Computed values

r2SCAN meta-GGA predicts that Cd_Si in fluorite-type cobalt disilicide (Cd doping level: 6.25%) has a DOS near EF (about ±0.4 eV) of 0.409 states/eV per atom.
HISS predicts that a neutral In-on-Mg antisite (site 3 of 5) in Mg12In3Ga (space group P4/mmm) (32-atom cell) has a DOS near EF (about ±0.4 eV) of 0.325 states/eV per atom.
HSE06 hybrid DFT gives C_N (site 1 of 3) in triclinic HfTi5N5 (hafnium titanium nitride) (space group P-1, triclinic) (1/15 substitution) a DOS near EF (about ±0.4 eV) of 0.326 states/eV per atom.
r2SCAN meta-GGA predicts that orthorhombic Nb-Tl compound Nb5Tl (space group Cmmm, orthorhombic) has a DOS near EF (about ±0.4 eV) of 0.796 states/eV per atom.
r²SCAN+SOC predicts that tetragonal Sn-Pt-Al compound SnPt23Al8 (space group P4/mmm, tetragonal) has a DOS near EF (about ±0.4 eV) of 0.413 states/eV per atom.
OFR2 gives Ca_Mg in trigonal Mg-Y-Au-Al compound Mg3Y3Au2Al (space group P31m, trigonal) (1/9 substitution) a DOS near EF (about ±0.4 eV) of 0.622 states/eV per atom.
HSE06 hybrid DFT gives a neutral C interstitial in Y8Si3Te4Se (space group R-3m) (32-atom cell) a DOS near EF (about ±0.4 eV) of 0.241 states/eV per atom.
OFR2 gives Mo substituting for V in Ta5VSn2 (space group P-4m2) (1 in 4) a DOS near EF (about ±0.4 eV) of 1.019 states/eV per atom.
GGA-PBEsol gives Li_Mo in tetragonal TaMoN (tantalum molybdenum nitride) (space group P4/nmm, tetragonal) (Li doping level: 12.5%) a DOS near EF (about ±0.4 eV) of 0.359 states/eV per atom.
r2SCAN meta-GGA predicts that Ag_Ir in rhombohedral Ba-Ir-Ni-Cu compound BaIrNiCu (space group R3m, rhombohedral) (1/8 substitution) has a DOS near EF (about ±0.4 eV) of 0.696 states/eV per atom.
DFT-LDA predicts that SrMgCu2P2 (space group C2/m) has a DOS near EF (about ±0.4 eV) of 0.100 states/eV per atom.
r2SCAN meta-GGA predicts that Va_Ag^0 (site 1 of 2) in monoclinic FeAg2ZnO4 (iron silver zinc oxide) (space group P2/m, monoclinic) (periodic cell with 32 atoms) has a DOS near EF (about ±0.4 eV) of 0.214 states/eV per atom, a spin polarization P close to the Fermi level of 47.98 %, a net spin magnetization integrated over the cell of 15 μ_B and a max. atomic spin moment ms of 3.163 μ_B.
GAM gives triclinic Pd-Pt-Au compound Pd13Pt2Au18 (space group P1, triclinic) (dopants on nearby sites) a DOS near EF (about ±0.4 eV) of 0.631 states/eV per atom.
GGA-PBEsol predicts that Co3NiB4 (space group Cm) has a DOS near EF (about ±0.4 eV) of 0.441 states/eV per atom and a ΔH_mix relative to CoB (Cmcm) and NiB (Cmcm) of -4.305 meV atom⁻¹.
HSE06 hybrid DFT predicts that Va_Ca^0 in monoclinic CaY2ZrAs4 (calcium yttrium zirconium arsenide) (space group P2/m, monoclinic) (periodic cell with 32 atoms) has a DOS near EF (about ±0.4 eV) of 0.232 states/eV per atom.
HSE03 predicts that tetragonal Ru-Co-Cu compound RuCoCu2 (space group P4/mmm, tetragonal) has a DOS near EF (about ±0.4 eV) of 0.511 states/eV per atom, a spin polarization P close to the Fermi level of 0.64 % and a max. atomic spin moment ms of 2.255 μ_B.
HSE06 hybrid DFT predicts that tetragonal Hf2Zr2Ir2CoNi (space group P-4m2, tetragonal) has a DOS near EF (about ±0.4 eV) of 0.510 states/eV per atom, a spin polarization P close to the Fermi level of 7.95 %, a max. atomic spin moment ms of 1.916 μ_B and a ΔH_mix relative to HfZrIrCo (F-43m) and HfZrIrNi (F-43m) of 3.249 meV atom⁻¹.
HSEsol gives Va_Au^0 in orthorhombic Ca-Au compound CaAu (space group Cmcm, orthorhombic) (periodic cell with 24 atoms) a DOS near EF (about ±0.4 eV) of 0.450 states/eV per atom.
vdW-DF3-opt1 predicts that monoclinic ZrTiTe4 (zirconium titanium telluride) (space group P2/m, monoclinic) has a DOS near EF (about ±0.4 eV) of 0.466 states/eV per atom.
r²SCAN+SOC predicts that a neutral Nb vacancy (site 5 of 6) in Nb6WC2N5 (space group P1) (28-atom cell) has a DOS near EF (about ±0.4 eV) of 0.301 states/eV per atom.
HSE06 hybrid DFT gives Hf_Sc in tetragonal Ca-Sc-Sn compound CaScSn6 (space group P4/mmm, tetragonal) (1/4 substitution) a DOS near EF (about ±0.4 eV) of 0.399 states/eV per atom.
r²SCAN+rVV10 predicts that Va_Fe^0 (site 4 of 5) in orthorhombic Fe-Co compound Fe7Co (space group Pmmm, orthorhombic) (periodic cell with 32 atoms) has a DOS near EF (about ±0.4 eV) of 0.629 states/eV per atom, a spin polarization P close to the Fermi level of -56.93 %, a net spin magnetization integrated over the cell of 79.41 μ_B and a max. atomic spin moment ms of 2.946 μ_B.
OFR2 predicts that Ag_Mg in cubic Mg-Rh-In compound MgRh2In (space group Fm-3m, cubic) (Ag doping level: 25%) has a DOS near EF (about ±0.4 eV) of 0.521 states/eV per atom.
r²SCAN+D3(BJ)-ATM predicts that W2Ru3Ir3 (space group Pm) has a DOS near EF (about ±0.4 eV) of 0.502 states/eV per atom.
GGA-PBEsol gives Fe3Co2PtNi6 (space group Pmm2) a DOS near EF (about ±0.4 eV) of 0.815 states/eV per atom, a spin polarization P close to the Fermi level of -46.15 % and a max. atomic spin moment ms of 2.827 μ_B.
BLYP predicts that cubic Ti4P3 (titanium phosphide) (space group I-43d, cubic) has a DOS near EF (about ±0.4 eV) of 0.738 states/eV per atom.
SG4 predicts that tetragonal HfNiSi2 (hafnium nickel silicide) (space group P4/nmm, tetragonal) has a DOS near EF (about ±0.4 eV) of 0.594 states/eV per atom.
DFT-LDA predicts that Hf2AgZn2 (space group P4/mbm) has a DOS near EF (about ±0.4 eV) of 0.651 states/eV per atom.
r2SCAN meta-GGA gives Zn_Sc^0 in cubic Sc-Zr-Zn compound ScZrZn2 (space group Fm-3m, cubic) (periodic cell with 32 atoms) a DOS near EF (about ±0.4 eV) of 0.707 states/eV per atom.
TM gives Va_Te^0 (site 1 of 2) in rhombohedral RhPd3Te6 (rhodium palladium telluride) (space group R3, rhombohedral) (periodic cell with 30 atoms) a DOS near EF (about ±0.4 eV) of 0.561 states/eV per atom.
GGA-PBEsol predicts that C15 NbCr2 has a DOS near EF (about ±0.4 eV) of 1.126 states/eV per atom.
r2SCAN meta-GGA gives Y6NiSb2 (space group P-62m) a DOS near EF (about ±0.4 eV) of 0.707 states/eV per atom, a spin polarization P close to the Fermi level of 8.29 % and a max. atomic spin moment ms of 0.467 μ_B.